Calculated properties

formula; case; method; remark; result
transfer of the cyclo-CCHCHCHCH ligand from the Ru adatom of Ru(cyclo-CCHCHCHCH)* to the Ru(10-15) surface; -; RPBE//rev-vdW-DF2; -; activation barrier from the adsorbed reactant 0.76 eV
elementary step NH3(ad) → NH2(ad) + H(ad) on acac-modified Ir(111) (ligand density 1.9 nm⁻²); 1.61 nm² cell, acac: acetylacetonate; r2SCAN+rVV10//rev-vdW-DF2; the same calculation in rev-vdW-DF2 missed its lab check on clean surfaces' barriers; "activation barrier from the adsorbed reactant 1.44 eV; reverse activation barrier from the separately adsorbed products 0.83 eV"
*SiBr2N(CH3)2 → *N(CH3)2 + *SiBr2 on the Si-terminated (112) facet of tetragonal-phase MoSi2; -; optB88-vdW//rev-vdW-DF2; the same calculation in rev-vdW-DF2 missed its lab check; activation barrier from the adsorbed reactant 0.24 eV
HBr* dissociation to Br* and H* on the Mo(111) surface; -; rev-vdW-DF2; "this method missed its lab check; the saddle is mainly another motion than the bond's breaking"; "activation barrier from the adsorbed reactant 0.05 eV; energy of the transition state relative to the gas-phase reactant -0.40 eV"
transfer of the cyclo-CCHCHCHCH ligand from the Rh adatom of Rh(cyclo-CCHCHCHCH)* to the Rh(111) surface; -; rev-vdW-DF2; this method missed its lab check; activation barrier from the adsorbed reactant 0.92 eV
reaction cyclo[CH2CH2CHCHCH]* → CpH* + H* on Si-terminated C54-TiSi2(111); -; RPBE//rev-vdW-DF2; -; activation barrier from the adsorbed reactant 0.78 eV
reaction Sc(acac)* → Sc* + acac* on Sc/Si-terminated ScSi(010) (axes c < a < b); acac: acetylacetonate; RPBE//rev-vdW-DF2; "the program warned about an electronic state; the top lies below the separated reactants or products"; activation barrier from the adsorbed reactant 2.42 eV
the reaction Mo(NH2)F6* → Mo(NH)F6* + H* on Mo/N-terminated β-Mo2N(001); -; r2SCAN+rVV10//rev-vdW-DF2; "the same calculation in rev-vdW-DF2 missed its lab check; may include the slab's own magnetism"; activation barrier from the adsorbed reactant 1.37 eV
dissociation of adsorbed SiH2Cl into SiH2* and Cl* on Si-terminated Mo5Si3(110); -; r2SCAN+rVV10//rev-vdW-DF2; the same calculation in rev-vdW-DF2 missed its lab check; activation barrier from the adsorbed reactant 1.02 eV
the reaction CH3C(CH2)OH* → CH3C(CH)OH* + H* on Al/Rh-terminated RhAl(110); -; r2SCAN+rVV10//rev-vdW-DF2; the same calculation in rev-vdW-DF2 missed its lab check; "activation barrier from the adsorbed reactant 0.43 eV; energy of the transition state relative to the gas-phase reactant -0.86 eV"
dissociation of adsorbed CH3CH2CHC into CH3CHCHC* and H* on Si-terminated Mo3Si(110); -; RPBE//rev-vdW-DF2; -; activation barrier from the adsorbed reactant 1.26 eV